rock-salt-structured MgO with Mg-site Be substitution (2 in 16 f.u.) (-1% equibiaxial strain in the (111) film plane, single quasirandom cell in space group P1, a ≤ b ≤ c in the pseudocubic frame) was studied in DFT (LDA) (remark: the same calculation in PBEsol on the r2SCAN+rVV10 structure missed its lab check), where its optical permittivity along a equals 3.13, its optical permittivity along b equals 3.13 and its optical permittivity along c equals 3.15.
Within DFT (LDA), the layered Ruddlesden-Popper perovskite Sr5Ti4O13 ((001) film at -1% biaxial strain, space group Ccce, the ideal Ruddlesden-Popper cell's axes a ≤ b) (remark: the same calculation in PBEsol on the r2SCAN+rVV10 structure missed its lab check) is found to have an optical permittivity along a of 5.91, an optical permittivity along b of 5.91 and an optical permittivity along c of 5.66.